With rev-vdW-DF2//r2SCAN+rVV10, we obtain for the reaction SiH4(g) + H* → SiH3* + H2(g) (exchange with a surface group; the molecule's H atom bonds to the surface group's H atom, and the rest of the molecule stays on the surface) at a surface P atom on H-covered InP(001), 2×2 reconstructed (1 H atom per dimer, A$_{cell}$ = 1.39 nm²) (remark: not checked against measurements) a reverse activation barrier measured from the adsorbed final state of 1.31 eV.

With DFT-r2SCAN, we obtain for Se-doped GaSb (F-43m, 5.5×10²⁰ cm⁻³, 3.12% of Sb sites substituted) (neutral dopant in a periodic supercell, lattice parameters fixed at undoped r2SCAN+rVV10 values, -43m site symmetry) (remark: not checked against measurements) a ⟨d$_{NN}$⟩ around Se of 2.612 Å, a displacement Δr of Se relative to the host lattice site of 0.00 Å and a mean undoped-host bond length at the substitution site of 2.643 Å.

With r2SCAN+rVV10, we obtain for the reaction NH3(g) + C2H5* → NH2* + C2H6(g) (exchange with a surface group; the molecule's H atom bonds to the surface group's C atom, and the rest of the molecule stays on the surface) at a surface Al atom on otherwise clean AlN(10-10) (a neighbouring N bears H, 1.23 nm² cell) a zero-point energy correction to the activation barrier from the adsorbed state of -0.12 eV, a ZPE(TS) − ZPE(separated reactants) of 0.00 eV, a ZPE(adsorbed pre-reaction complex) − ZPE(separated reactants) of 0.12 eV and a vibrational zero-point energy of the separated products relative to the separated reactants of 0.08 eV.

With LAK on r2SCAN geometries, we obtain for a Ga atom (bonded to 4 O; 3.00 Å from the defect) at interstitial H (charge -1; as a hydroxyl; nearest metals Ga at 2.6 Å, Ga at 2.6 Å, Ga at 2.7 Å, Ga at 2.8 Å and Ga at 3.0 Å) in amorphous indium-gallium oxide (1:5 In:Ga) (remark: such values missed their lab check; a learned potential made the glass; metals trap two of the electrons, and in HSE06 such forms are almost never as stable as charge +1; includes a lasting rearrangement of the glass) a ⁷¹Ga quadrupole coupling C_Q (eQV_zz/h) of 14.3 MHz.

Calculations on the O-site Cl dopant in a-InGaZnO$_{4}$ with HSE06 (relaxed in HSE06) (remark: a learned potential made the glass; not checked against measurements; some of the neutral vacancies are shallow in r2SCAN, and may ionise in a larger cell) yield a standard deviation over sites of the Fermi level, counted upwards from the conduction band minimum, at which the ion takes two electrons and parts into a neutral O vacancy and a distant ion (charge +1) of 0.42 eV.

With rev-vdW-DF2, we obtain for CH$_{3}$CHCH$_{2}$(ads) → CH$_{2}$CHCH$_{2}$(ads) + H(ads) on Al/Cu-terminated θ-CuAl$_{2}$(101) (remark: not checked against measurements; the surface itself rearranges) an energy of reaction with all species adsorbed separately of -0.01 eV.

With transition-state theory on rev-vdW-DF2//r2SCAN+rVV10, we obtain for the etch step CF4(g) → CF3 (on 1 O) + F (on 1 Ge) (CF4 breaking its C-F bond) on GeO$_{2}$(110) (rutile, P4_2/mnm, clean surface) (1.07 nm² surface cell) (remark: not checked against measurements; sensitive to the slab's thickness) a log₁₀ of the barrier-crossing rate (s⁻¹ per free site) from the gas phase at 25 °C and 1 Torr of -25.6, a log₁₀ of the barrier-crossing rate (s⁻¹ per free site) from the gas phase at 250 °C and 1 Torr of -13.8, a log₁₀ of the barrier-crossing rate (s⁻¹ per free site) from the gas phase at 600 °C and 1 Torr of -7.3, a log10 of the rate constant in s⁻¹ for reaction from the adsorbed state at 25 °C of -19.6, a log10 of the rate constant in s⁻¹ for reaction from the adsorbed state at 250 °C of -6.0 and a log10 of the rate constant in s⁻¹ for reaction from the adsorbed state at 600 °C of 1.2.

Calculations on iPrOH adsorbed on bare In0.5Ga0.5As(110) (undissociated, 0.69 molecules/nm²) with r2SCAN+rVV10 (remark: the alloy is an ordered stand-in) yield a Bader net charge on the adsorbed molecule or its fragments of 0.00 e and a vacuum energy level shift on adsorption of -0.60 eV.

Calculations on the first transition state in the aqueous cleavage of the B-O bond of B(OH)2-OSi(OH)3 (a cluster model of borosilicate glass) by H3PO4 (4 further explicit waters, etchant at 1 mol/L, associative path; at this point: B-O forms) with B3LYP-D4/C-PCM yield a d(B–O) for the bond to the leaving group of 1.393 Å, an imaginary frequency magnitude of 188 1/cm, a length of the forming B–O bond of 1.985 Å and a bond angle between the attacking and departing groups of 96 deg.

Calculations on aqueous [Ce(C10H13N2O8)(H2O)2] (distorted dodecahedral, doublet, ligand bound by 2 amine N and 4 carboxyl O, protonated at carboxyl O; ligand, in any protonation state: ethylenediaminetetraacetate) with B3LYP-D4/C-PCM with no outer waters yield a highest harmonic frequency of 3837 1/cm.

Calculations on P interstitial migration in Ni$_{2}$Si (Pnma) (in its stable configuration P displaces Si and occupies its site, along [010], where diffusion is fastest, PH$_{3}$ and H$_{2}$ partial pressures of 1 bar each, dilute limit assumed, compound formation neglected) with r2SCAN+rVV10 + harmonic transition-state theory on rescaled r2SCAN geometries and vibrations (remark: not checked against measurements; the lowest interstitial has a host atom off its site, which may take a high barrier to reach; in the undisturbed crystal it would dissolve less, bind to vacancies more strongly and perhaps move faster; the small cell strains the saddle, raising its energy; reaching this path from the most stable site may cost more) yield a log₁₀ of the permeability Φ (atoms m⁻¹ s⁻¹) at 100 °C of -31.0, a log₁₀ of the permeability Φ (atoms m⁻¹ s⁻¹) at 400 °C of -7.0 and a log₁₀ of the permeability Φ (atoms m⁻¹ s⁻¹) at 800 °C of 4.4.

Calculations on the H interstitial in Ga$_{3}$AlP$_{4}$ (P$\bar{4}$3m) (ordered phase of the alloy) with DD-RSH-CAM yield a H–P nearest-neighbour bond length for charge +1 of 1.42 Å and a H–Al nearest-neighbour bond length for charge -1 of 1.75 Å.

With DFT-HSE06, we obtain for a pair made of Ca on the Hf site and S on the O site in m-HfO$_{2}$ (charge -1, spin 1/2, on the O site with 3 Hf at a mean 2.08 Å, about C1 symmetry, nucleus: O with 2 Hf at 1.97 to 2.03 Å and 1 Ca at 2.22 Å, 3.11 Å from the atom with the most spin) (remark: this charge is never the stable one) an a$_{iso}$(¹⁷O) of -5.74 MHz, an axial component of the ¹⁷O hyperfine tensor, (A∥ − A$_{iso}$)/2 of -2.71 MHz, an oxygen-17 quadrupole coupling constant (QCC) of -1.14 MHz, an asymmetry parameter of the electric-field-gradient (EFG) tensor of 0.70, an atomic spin population (Voronoi partitioning) of 0.018 electrons and a s contribution to the site's PAW-sphere spin magnetisation of 0.001 electrons.

With DFT (LDA), we obtain for Sc-doped monoclinic HfO$_{2}$ (P21/c) with Sc on 6.25% of cation sites and charge-compensating vacancies on 1.56% of O sites (coherent with the (001) plane of the polar phase at +1% biaxial strain, in its own most stable orientation, one SQS supercell (Hf$_{30}$Sc$_{2}$O$_{63}$)) (remark: not checked against measurements) an energy difference from the polar Pca2_1 film, E − E$_{film}$(Pca2_1) of -49.2 meV per formula unit.

With r2SCAN+rVV10 on rescaled r2SCAN geometries, we obtain for Br at a vacancy trap on the Al sublattice of Al$_{3}$Sc (Pm$\bar{3}$m) (Br coordinated by 4 Sc and 8 Al) (remark: not checked against measurements) an E$_{b}$ of interstitial Br to the vacancy (no ZPE, E$_{b}$ > 0 for attraction) of 3.79 eV and an E$_{b}$(Br–vacancy) for interstitial Br (positive = bound, incl. r²SCAN ZPE) of 3.79 eV.

With DFT-r2SCAN, we obtain for an In atom (neighbours O at 2.12, 2.43 and 2.45 Å; H at 1.76 Å; nearest metal Zn at 3.09 Å; 1.69 Å from the defect) with the most spin in its sphere at an O vacancy with one H 2.7 Å away (charge 0; as H on metal; the missing O was bonded to 2 In and 1 Zn; the metals nearest to the vacant site are In at 1.7 Å, Zn at 2.1 Å, In at 2.2 Å, In at 3.1 Å and Zn at 3.7 Å) in amorphous indium-zinc oxide (1:1 In:Zn) (remark: not checked against measurements; a learned potential made the glass; this method's Ga and In couplings were 30 to 70% too small in two measured radicals; the isotropic part lacks core polarization; this form is never the stable one in HSE06) a Fermi contact term for ¹¹⁵In of 2146 MHz, a ¹¹⁵In HFCC (smallest-magnitude principal component) of 2015 MHz, a middle eigenvalue of the In-115 hyperfine matrix (ordered by magnitude) of 2020 MHz and a principal hyperfine parameter A$_{ii}$ of ¹¹⁵In (largest in magnitude) of 2402 MHz.